Computed values

With DFT (PBEsol), we obtain for NaCl-type GaN with 25% Mg and 25% Ti substitution on the cation sublattice (zero pressure, one Ga24Mg12Ti12N48 SQS) (remark: the same calculation in r2SCAN+rVV10 missed its lab check) a total energy difference with respect to the wurtzite phase of 228.3 meV per formula unit.

With DFT (PBEsol), we obtain for zinc blende GaN with Er on 8.33% of the cation sites (stress-free, one quasi-random Ga44Er4N48 cell) (remark: not checked against measurements) a total energy difference with respect to the wurtzite phase of 21.7 meV per formula unit.